r2SCAN gives ordered Mg₀.₂₅Zn₀.₇₅Ni [I4/mmm, no. 139] a net moment of 0.00 μB per atom.
r2SCAN+rVV10 predicts that Al₂Nb₈V₅Te₂₄ [R-3m, no. 166] (remark: the magnetic order is undecided) has a net moment of 0.00 μB per atom.